We ran r2SCAN meta-GGA on Ag8AlSn2 intermetallic (P-1, no. 2) and found that its worst-axis resistivity scaling figure of merit ρ_0 × λ is 17.7 ×10⁻¹⁶ Ω m². We ran r2SCAN meta-GGA on CoPd2Al2 (Cmmm) and found that its worst-axis resistivity scaling figure of merit ρ_0 × λ is 31.8 ×10⁻¹⁶ Ω m². We ran r2SCAN meta-GGA on Ti12CuIn3 intermetallic (P4/mmm, no. 123) and found that its worst-axis resistivity scaling figure of merit ρ_0 × λ is 43.3 ×10⁻¹⁶ Ω m² and its transport spin polarization is 16 %. We ran r2SCAN meta-GGA on Ba2Rh3PdSn4 intermetallic (P-4m2, no. 115) and found that its worst-axis resistivity scaling figure of merit ρ_0 × λ is 51.8 ×10⁻¹⁶ Ω m². When Ta2W intermetallic (Cmcm, no. 63) is calculated with r2SCAN meta-GGA, the worst-axis resistivity scaling figure of merit ρ_0 × λ is 9.77 ×10⁻¹⁶ Ω m². When BaAu2Ge2 (barium gold germanide) (I4/mmm, no. 139) is calculated with r2SCAN meta-GGA, the worst-axis resistivity scaling figure of merit ρ_0 × λ is 25.5 ×10⁻¹⁶ Ω m². We ran r2SCAN meta-GGA on V3Ir2Pt intermetallic (P4/mmm, no. 123) and found that its worst-axis resistivity scaling figure of merit ρ_0 × λ is 13.7 ×10⁻¹⁶ Ω m². We ran r2SCAN meta-GGA on Y2CrIr3 intermetallic (R-3m, no. 166) and found that its worst-axis resistivity scaling figure of merit ρ_0 × λ is 24.4 ×10⁻¹⁶ Ω m². We ran r2SCAN meta-GGA on Hf3Pt12In intermetallic (P4/mmm, no. 123) and found that its worst-axis resistivity scaling figure of merit ρ_0 × λ is 38.2 ×10⁻¹⁶ Ω m². When Sr3Ag2In4 intermetallic (C2/m, no. 12) is calculated with r2SCAN meta-GGA, the worst-axis resistivity scaling figure of merit ρ_0 × λ is 46.4 ×10⁻¹⁶ Ω m². When Ca3YAl8 (P3m1) is calculated with r2SCAN meta-GGA, the worst-axis resistivity scaling figure of merit ρ_0 × λ is 17.3 ×10⁻¹⁶ Ω m². When Sc6Ir5Cu intermetallic (Immm, no. 71) is calculated with r2SCAN meta-GGA, the worst-axis resistivity scaling figure of merit ρ_0 × λ is 26.5 ×10⁻¹⁶ Ω m².